Ti2WIn (space group P4/mmm, No. 123)
functional: DFT-PBEsol
bulk modulus: 146 GPa

CdZn3Se4 (space group Pmm2)
functional: MACE-MPA-0 (machine-learned potential)
formation energy: -0.7 eV per atom

Cs2ZnSnTe4 (space group I-42m, No. 121)
functional: DFT-HSE06
formation energy: -0.8 eV per atom

Ba2GaTaO6 (space group Fm-3m)
functional: DFT-PBEsol
volume: 13 Å³ per atom

Rb2Na2SeTe (space group P4mm)
functional: DFT (LDA)
bulk modulus: 23 GPa

Cd3SnS2Se2 (space group Cmmm)
functional: rev-vdW-DF2
bulk modulus: 63 GPa

SrSnP2O8 (space group C2/m, No. 12)
functional: DFT-r2SCAN
mean electronic relative permittivity: 2.771
long-wavelength refractive index (mean over directions): 1.665

PdAg3 (space group Pm-3m, No. 221)
functional: r2SCAN+SOC
volume: 17 Å³ per atom

K2CaH3F (space group Immm), +0.5% biaxial strain in the (001) plane
functional: PET-MAD-S 1.6 (machine-learned potential)
energy relative to the unstrained cell: 0.201 meV/atom
mean in-plane stress, positive in tension: 0.335 GPa

HfCl2IBr (space group Pc, No. 7)
functional: DFT (LDA)
hole mass (harmonic mean over directions): 1.383 m_e
shear modulus (Hill average): 8.42 GPa
Young's modulus (Hill average): 21.74 GPa
highest zone-centre vibration of the computed cell: 313.9 cm⁻¹
Poisson's ratio (Hill average): 0.290

Cs2HgSe (space group Fm-3m, No. 225)
functional: DFT-PBEsol
Poisson's ratio (Hill average): 0.284
longitudinal speed of sound in a polycrystal: 2.133 km/s
transverse speed of sound in a polycrystal: 1.172 km/s
elastic Debye temperature: 116.2 K

BaPdZn2In (space group Imm2, No. 44), 2 GPa
functional: DFT-PBEsol
volume: 22 Å³ per atom